First-principles data

A neutral Ca vacancy (next to 12 Al and 4 Cu) in Ca2CuAl7 [P4mm] (40-atom cell) was studied in DFT-r2SCAN, where its density of states within about 0.4 eV of the Fermi level equals 0.276 states/eV per atom.